DFT results

Within DFT (PBEsol), Mo2NiRh (space group #65) is found to have a phonon-limited resistivity at 300 K of 16.0 μΩ cm.
In6As5N (space group P31m) (-1% biaxial strain in the (10-10) plane) was studied in GFN1-xTB (tight binding) (remark: without LO-TO splitting), where its top optical phonon equals 402 cm-1.
Within HISS+SOC, SrAu2O4 (space group #88) (keeping the BaAu2O4 lattice) is found to have a computed smallest direct gap of 3.961 eV.
Within r2SCAN meta-GGA, FrOsF6 (space group #166) (remark: without LO-TO splitting) is found to have a top optical phonon of 675 cm-1.
SnZr2Se3Te3 (space group #8) was studied in rVV10 (remark: without LO-TO splitting), where its top optical phonon equals 214 cm-1.
Within PET-MAD-S 1.6 (machine-learned potential), Au5Cd (space group #189) is found to have an energy of formation of -0.08 eV/atom.
Within HSE06 hybrid DFT, MgSnP2 (space group #122) is found to have a computed band gap of 2.12 eV.
Within vdW-DF3-opt1, SiC (space group P-6m2) (+0.5% uniaxial strain along [11-20]) is found to have an energy relative to the unstrained cell of 0.461 meV/atom and a uniaxial stress, positive in tension of 2.294 GPa.